[rev-vdW-DF2] adlayer of atomic Si on Si-terminated MnP-type RhSi(011) (axes b < a < c), simulation cell of 1.58 nm² in the surface plane: surface work function at 0.6 adsorbates/nm² = 4.81 eV, mean Bader partial charge summed over each adsorbate, at 0.6 adsorbates per square nanometer = 0.33 e, surface work function at 2.5 adsorbates/nm² = 4.70 eV, mean Bader partial charge summed over each adsorbate, at 2.5 adsorbates per square nanometer = 0.32 e, surface work function at 7.6 adsorbates/nm² = 4.80 eV, mean Bader partial charge summed over each adsorbate, at 7.6 adsorbates per square nanometer = 0.20 e
[r²SCAN] cubic Mo in Im-3m, #229, strained along the (100) plane normal, no lateral cell relaxation: volume strain εV in tension at ε = 1.2% = 1.2 %, volume strain εV in tension at ε = 3% = 3.0 %, volume strain εV in tension at ε = 6% = 6.0 %, volume strain εV in tension at ε = 9% = 9.0 %
[RPBE//r2SCAN+rVV10] bare NiSi(010), in the setting Pnma, whose b is the shortest axis, etch step CCl4(g) → CCl2 (on 2 Ni) + 2 Cl (each on 1 Si), where the CCl2 is held only through its Cl, with no bond from its C to the surface (CCl4 breaking its C-Cl bond), 1.13 nm² cell (remark: not checked against measurements; the surface is metastable, as it has a lower form): E_ads before reaction (negative = bound) = 0.27 eV
[ωB97M-V//ωB97X-D3(BJ)] the gas-phase dissociative electron attachment e⁻ + BH2(NHtBu) → BH(NHtBu)⁻ + H (remark: not checked against measurements): minimum energy thermochemically required for the reaction at 0 K = 4.55 eV